Computed values

Task: estimate the HSE06 on r2SCAN+rVV10 geometries result for Gd,F-codoped polar orthorhombic ZrO2 (Pca2₁) with Gd on 3.12% of cation sites and F on 1.56% of anion sites (fully relaxed, one Zr31GdO63F SQS, lowest unconstrained polarization switching pathway found for 32 f.u.) (remark: not checked against measurements; its saddle is one of uniform reversal).
Answer: energy barrier for polarization reversal 38.3 meV per formula unit

Q: What does LDA give for wurtzite Al0.67Sc0.33N with germanium substituted on 12.5% of cation sites and a compensating cation-vacancy concentration of 4.17% of cation sites (zero pressure, single Al24Sc16Ge6N48 SQS realization, uniform (no nucleation or domain walls) switching through the layered hexagonal structure) (remark: not checked against measurements)?
A: The energy barrier for polarization reversal is 71.4 meV per formula unit, the energy of the polarization-reversed state with respect to the starting state, for a fixed dopant arrangement is -1.1 meV per formula unit and the P_s along c (ΔP/2) is 106.4 μC cm⁻².

Task: estimate the r²SCAN result for B-substituted wurtzite GaN (8.33% cation-site substitution) ((0001) film, -2% biaxial strain, Ga44B4N48 SQS cell, homogeneous polarization switching via the h-BN-like structure) (remark: not checked against measurements).
Answer: energy barrier for polarization reversal 526.1 meV per formula unit and energy of the polarization-reversed state with respect to the starting state, for a fixed dopant arrangement -0.2 meV per formula unit

Task: estimate the GGA-PBEsol result for polar orthorhombic Hf0.5Zr0.5O2 whose cation sites are 6.25% Gd and 3.12% Ce, with 1.56% of the O sites vacant to compensate (fully relaxed, one Zr15Hf14Gd2CeO63 SQS, lowest unconstrained polarization switching pathway found for 32 f.u.) (remark: not checked against measurements).
Answer: energy barrier for polarization reversal 32.6 meV per formula unit

Q: What does r2SCAN+rVV10 give for Hf0.5Zr0.5O2:Al (Pca2₁, 6.25% cation-site substitution, 1.56% of O sites vacant for charge balance) ((111) film, 0% biaxial strain, one Hf15Zr15Al2O63 SQS, lowest-barrier unconstrained switching path found, 32 f.u.) (remark: not checked against measurements; the saddle is unconfirmed)?
A: The energy barrier for polarization reversal is 23.5 meV per formula unit.

Task: estimate the LDA result for HfO2:Dy (Pca2₁, 6.25% cation-site substitution, 1.56% of O sites vacant for charge balance) (fully relaxed, one Hf30Dy2O63 SQS, lowest unconstrained polarization switching pathway found for 32 f.u.) (remark: not checked against measurements).
Answer: energy barrier for polarization reversal 49.1 meV per formula unit

Q: What does r2SCAN+rVV10 give for ZrO2:Ni (Pca2₁, 3.12% cation-site substitution, 1.56% of O sites vacant for charge balance) (stress-free, one SQS (Zr31NiO63), homogeneous switching, polar layers become spacers and spacers become polar) (remark: not checked against measurements)?
A: The energy barrier for polarization reversal is 46.9 meV per formula unit, the energy of the polarization-reversed state with respect to the starting state, for a fixed dopant arrangement is 22.1 meV per formula unit and the P_s along c (ΔP/2) is 49.6 μC cm⁻².

Task: estimate the LDA result for polar orthorhombic (Pca21) Hf0.5Zr0.5O2 with Lu on 12.5% of the cation sites and Nb on 12.5% of the cation sites (stress-free, one quasi-random Hf12Zr12Lu4Nb4O64 cell, uniform polarization reversal with the polar and spacer layers swapping roles) (remark: not checked against measurements; the band's highest image may be no saddle; another path to the same state is lower).
Answer: energy barrier for polarization reversal 126.0 meV per formula unit

Task: estimate the LDA result for wurtzite Al0.67Sc0.33N with germanium substituted on 6.25% of cation sites and a compensating cation-vacancy concentration of 2.08% of cation sites (zero pressure, single Al28Sc16Ge3N48 SQS realization, uniform (no nucleation or domain walls) switching through the layered hexagonal structure) (remark: not checked against measurements).
Answer: energy barrier for polarization reversal 64.6 meV per formula unit, energy of the polarization-reversed state with respect to the starting state, for a fixed dopant arrangement -0.9 meV per formula unit and P_s along c (ΔP/2) 107.5 μC cm⁻²

Task: estimate the r²SCAN result for wurtzite GaN with La on 16.7% of the cation sites ((0001) film at -3% biaxial strain, one quasi-random Ga40La8N48 cell, uniform polarization reversal through the layered hexagonal structure) (remark: not checked against measurements).
Answer: energy barrier for polarization reversal 439.6 meV per formula unit, energy of the polarization-reversed state with respect to the starting state, for a fixed dopant arrangement 11.5 meV per formula unit and P_s along c (ΔP/2) 132.5 μC cm⁻²

Q: What does GGA-PBEsol give for ZrO2:Ba (Pca2₁, 3.12% cation-site substitution, 1.56% of O sites vacant for charge balance) ((111) film, 0% biaxial strain, Zr31BaO63 SQS cell, homogeneous polarization switching via Pbcm with O crossing the cation planes) (remark: not checked against measurements)?
A: The energy barrier for polarization reversal is 129.7 meV per formula unit, the energy of the polarization-reversed state with respect to the starting state, for a fixed dopant arrangement is -0.1 meV per formula unit and the P_s along c (ΔP/2) is 63.5 μC cm⁻².

Task: estimate the r2SCAN+rVV10 result for HfO2 (polar orthorhombic, No. 29) doped with Y and Ta on 3.12% and 3.12% of the cation sites respectively (stress-free, one SQS (Hf30YTaO64), homogeneous switching, polar layers become spacers and spacers become polar) (remark: not checked against measurements; another path to the same state is lower).
Answer: energy barrier for polarization reversal 85.9 meV per formula unit

Q: What does r²SCAN give for Hf0.5Zr0.5O2:Cd (Pca2₁, 3.12% cation-site substitution, 1.56% of O sites vacant for charge balance) (stress-free, one SQS (Zr16Hf15CdO63), homogeneous switching, polar layers become spacers and spacers become polar) (remark: not checked against measurements; another path to the same state is lower)?
A: The energy barrier for polarization reversal is 77.6 meV per formula unit.

Task: estimate the r2SCAN+rVV10 result for HfO2:Al (Pca2₁, 6.25% cation-site substitution, 1.56% of O sites vacant for charge balance) (zero pressure, single Hf30Al2O63 SQS realization, uniform (no nucleation or domain walls) switching via Pbcm with through-plane O displacement past the cations) (remark: not checked against measurements).
Answer: energy barrier for polarization reversal 154.6 meV per formula unit, energy of the polarization-reversed state with respect to the starting state, for a fixed dopant arrangement 13.9 meV per formula unit and P_s along c (ΔP/2) 72.4 μC cm⁻²

Q: What does GGA-PBEsol give for Y-substituted wurtzite Al0.75Sc0.25N (16.7% cation-site substitution) ((0001) film, +1% biaxial strain, Al28Sc12Y8N48 SQS cell, homogeneous polarization switching via the h-BN-like structure) (remark: not checked against measurements)?
A: The energy barrier for polarization reversal is 142.3 meV per formula unit and the energy of the polarization-reversed state with respect to the starting state, for a fixed dopant arrangement is -0.2 meV per formula unit.

Q: What does GGA-PBEsol give for ZrO2:Cd (Pca2₁, 3.12% cation-site substitution, 1.56% of O sites vacant for charge balance) (zero pressure, single Zr31CdO63 SQS realization, uniform (no nucleation or domain walls) switching via Pbcm with through-plane O displacement past the cations) (remark: not checked against measurements)?
A: The energy barrier for polarization reversal is 134.0 meV per formula unit, the energy of the polarization-reversed state with respect to the starting state, for a fixed dopant arrangement is 0.0 meV per formula unit and the P_s along c (ΔP/2) is 64.6 μC cm⁻².

Q: What does r2SCAN+rVV10 give for ZrO2:Gd (Pca2₁, 6.25% cation-site substitution, 1.56% of O sites vacant for charge balance) ((111) film, +1% biaxial strain, one Zr30Gd2O63 SQS, lowest-barrier unconstrained switching path found, 32 f.u.) (remark: not checked against measurements)?
A: The energy barrier for polarization reversal is 11.7 meV per formula unit.

Q: What does GGA-PBEsol give for wurtzite GaN:Zn (18.8% of cation sites) with compensating N vacancies (6.25% of N sites) (zero pressure, single Ga39Zn9N45 SQS realization, uniform (no nucleation or domain walls) switching through the layered hexagonal structure) (remark: not checked against measurements)?
A: The energy barrier for polarization reversal is 338.2 meV per formula unit and the energy of the polarization-reversed state with respect to the starting state, for a fixed dopant arrangement is 13.9 meV per formula unit.

Q: What does r2SCAN+rVV10 give for Gd-substituted wurtzite AlN (16.7% cation-site substitution) (zero pressure, single Al40Gd8N48 SQS realization, uniform (no nucleation or domain walls) switching through the layered hexagonal structure) (remark: not checked against measurements)?
A: The energy barrier for polarization reversal is 266.1 meV per formula unit and the energy of the polarization-reversed state with respect to the starting state, for a fixed dopant arrangement is 7.2 meV per formula unit.

Q: What does GGA-PBEsol give for HfO2:Fe (Pca2₁, 18.8% cation-site substitution, 4.69% of O sites vacant for charge balance) (zero pressure, single Hf26Fe6O61 SQS realization, uniform (no nucleation or domain walls) switching via Pbcm with through-plane O displacement past the cations) (remark: not checked against measurements; an electronic state is unsure)?
A: The energy barrier for polarization reversal is 159.1 meV per formula unit, the energy of the polarization-reversed state with respect to the starting state, for a fixed dopant arrangement is 11.3 meV per formula unit and the P_s along c (ΔP/2) is 74.5 μC cm⁻².

Task: estimate the r²SCAN result for AlN (wurtzite), Mg content 4.17% and Zr content 4.17% of cation sites (zero pressure, single Al44Mg2Zr2N48 SQS realization, uniform (no nucleation or domain walls) switching through the layered hexagonal structure) (remark: not checked against measurements).
Answer: energy barrier for polarization reversal 198.3 meV per formula unit, energy of the polarization-reversed state with respect to the starting state, for a fixed dopant arrangement 2.2 meV per formula unit and P_s along c (ΔP/2) 129.9 μC cm⁻²

Q: What does HSE06 on r2SCAN+rVV10 geometries give for Hf0.5Zr0.5O2 (polar orthorhombic, No. 29) doped with Y and Ta on 12.5% and 12.5% of the cation sites respectively (zero pressure, single Hf12Zr12Y4Ta4O64 SQS realization, uniform (no nucleation or domain walls) switching via Pbcm with through-plane O displacement past the cations) (remark: not checked against measurements)?
A: The energy barrier for polarization reversal is 165.6 meV per formula unit.

Q: What does r²SCAN give for AlN (wurtzite), Ca content 16.7% and Zr content 16.7% of cation sites (fully relaxed, one Al32Ca8Zr8N48 SQS, lowest unconstrained polarization switching pathway found for 48 f.u.) (remark: not checked against measurements)?
A: The energy barrier for polarization reversal is 27.7 meV per formula unit.

Task: estimate the r²SCAN result for Ta,N-codoped polar orthorhombic HfO2 (Pca2₁) with Ta on 3.12% of cation sites and N on 1.56% of anion sites (zero stress, single Hf31TaO63N SQS, homogeneous polarization switching via the tetragonal phase) (remark: not checked against measurements).
Answer: energy barrier for polarization reversal 84.2 meV per formula unit, energy of the polarization-reversed state with respect to the starting state, for a fixed dopant arrangement -0.2 meV per formula unit and P_s along c (ΔP/2) 52.0 μC cm⁻²